r2SCAN meta-GGA run on Na2Co2Si2O7 in C2 finished: density = 3.33 g/cm³, cohesive energy of the solid = 5.34 eV/atom
r2SCAN meta-GGA run on AgTiO3 in Im-3 finished: max. atomic moment = 0.24 μ_B, saturation magnetic polarisation Js = 0.00 T, absolute DOS spin polarization at EF = 0.0 %, energy of the lowest non-ferromagnetic order relative to the ferromagnetic state = -3 meV per magnetic atom
DFT (PBEsol) run on NiLi2N in P6/mmm finished: average volume per atom = 10.6 Å³ per atom
r2SCAN+D4 run on As2TeSeS in P1 finished: density = 4.49 g/cm³, energy above the convex hull of competing phases = 57 meV per atom